Simulation summary

Q: What does r²SCAN give for a Mgᵢ center in zinc-blende aluminum arsenide [F-43m] (charge +2)?
A: The d(Mg–As) for the 4 closest As atoms is 2.52 Å, the harmonic magnesium–arsenic stretch constant for the 4 closest arsenic atoms is 4.7 eV/Å², the d(Mg–Al) for the 6 closest Al atoms is 2.97 Å and the harmonic magnesium–aluminum stretch constant for the 6 closest aluminum atoms is 1.9 eV/Å².